Simulation summary

otherwise clean Si(001)-2×1, strained by +1.5% in its plane, reaction SiH2Cl* → SiH2* + Cl* (decomposition of an adsorbed fragment; the group's Cl moves to a surface Si atom that is three or more bonds from its site, and its Si atom bonds to a surface Si atom that is two bonds from its site) at the two atoms of one dimer (Si-SiH2Cl and Si-Cl), 2.44 nm² cell by RPBE//r2SCAN+rVV10 (remark: not checked against measurements; a bare dimer is flat rather than buckled in some state; on this stretched face a flat dimer may be lower) → reaction energy to the product, at the best site found -0.70 eV
Mo₅Ge₃ in I4/mcm, r2SCAN-relaxed structure by r²SCAN → average Fermi velocity 3.46 ×10⁵ m/s
OH⁻-mediated Zr–O bond scission in the ZrO₂ model cluster Zr(OH)₃-OZr(OH)₃ in water, with 3 extra water molecules treated explicitly, 1 mol L⁻¹ etchant, via hydrolysis by r2SCAN-D4/SMD//B3LYP-D4 (remark: this method missed its lab check; the change with temperature is unreliable; the metal has fewer neighbors than in many solids, so may react far more easily than its film; the metal may hold too few waters; ωB97M-V's barriers on metals are below measured ones; forms with a further bridge, which can be much lower, were left out) → log₁₀(k_TST/s⁻¹) per bond (80 °C, [etchant] = 1 M) 6.6
gaseous TiHCl2, name: dichlorohydridotitanium by ωB97X-D3(BJ) → energy of zero-point vibrations 0.210 eV
gas-phase reaction Al(Me-amd)(C2H5)2 → Al(C2H5)2 + Me-amd, Me-amd: N,N'-dimethylacetamidinate by RPBE//PBE0-D3(BJ) (remark: not checked against measurements) → reaction enthalpy at 298 K 418.3 kJ/mol
methylated a-SiO₂ slab modeling SiOCH, bearing 2.8 Si-CH₃ groups and 1.4 OH groups per nm², reaction O-[C3H9Si]* + HfCl4 → O-HfCl3* + [C3H9Si]Cl at a full inhibitor layer of (dimethylamino)trimethylsilane (bound by SiMe3(NMe2) + H* → SiC3H9* + C2H7N; 0.7 per nm²), in-plane cell area 1.45 nm², pressure of the gas 10 Pa by transition-state theory on r2SCAN+rVV10 (remark: not checked against measurements; one patch of a glass that a learned potential made; the slab may have a lower form; with estimated vibrations) → log10 A (s⁻¹), reaction from the adsorbed state, 250 °C 12.7, lg(k/s⁻¹) for the reaction starting from the adsorbed state, 250 °C 0.4
gas-phase reaction Ti(OMe)3(OiPr) → TiH(OMe)3 + Me2CO by PBE0-D3(BJ) (remark: not checked against measurements) → reaction enthalpy at 298 K 202.0 kJ/mol, entropy of reaction at 298 K and 1 bar 170 J/(mol K)
hydroxylated wurtzite ZnO(0001), with 5.6 bridging OH per nm², after adsorbing 5.5 HF per nm², reaction HF(g) → HF(surface, split or whole), 1.08 nm² cell by r2SCAN+rVV10 (remark: not checked against measurements; a rebuilt layer, which a real surface needn't reach; the polar slab has an unscreened field) → mean reaction energy between zero coverage and this coverage -1.65 eV, ΔE_r averaged over the coverage interval starting at 3.7 nm⁻² and ending at this coverage -1.52 eV
a-InGaZnO₄ at a low density of 5.24 g/cm³, O atom (bonded to 2 In, 1 Ga and 1 Zn; 3.96 Å from the defect) at interstitial H (charge -1; as a hydroxyl; nearest metals Zn at 2.5 Å, In at 2.7 Å, In at 2.7 Å, Zn at 3.1 Å and In at 3.3 Å) by r²SCAN (remark: such values missed their lab check; a learned potential made the glass; it may ionize in a larger cell; metals trap two of the electrons, and in HSE06 such forms are almost never as stable as charge +1; includes a lasting rearrangement of the glass) → electric quadrupole coupling constant C_Q of the O-17 nucleus -1.74 MHz, asymmetry η_Q of the quadrupole coupling tensor 0.17
sp²-hybridized amorphous BN, reaction B-N + HF → B-F + H-N of one molecule with one B-N bond, before exposure to the molecule, at a single typical 1.44 Å bond, target B 3-fold coordinated by N, leaving N 3-fold by B at 104° and 120° to the bond by r2SCAN+rVV10 (remark: the glass is a bond-switching model) → q_Bader(attacked B) 2.25 e, Bader charge on the leaving N atom -2.25 e
germanium in Fd3̄m, under uniaxial strain perpendicular to (110), in-plane lattice parameters fixed by r²SCAN → true tensile stress σ at ε = 18% 14.6 GPa, true tensile stress σ at ε = 21% 15.3 GPa, true tensile stress σ at ε = 24% 15.5 GPa, true tensile stress σ at ε = 27% 15.5 GPa, true tensile stress σ at ε = 30% 15.2 GPa
reaction Ir(cod)Cp(g) + 35/2 H2(g) → Ir(s) + 13 CH4(g), cod: 1,5-cyclooctadiene by RPBE//rev-vdW-DF2 (remark: this method missed its lab check, putting depositions too far uphill) → E_elec(products) − E_elec(reactants) -16.18 eV, reaction free energy at 200 °C with each gas at 1 bar -11.52 eV, reaction free energy at 300 °C with each gas at 1 bar -11.07 eV, reaction free energy at 400 °C with each gas at 1 bar -10.56 eV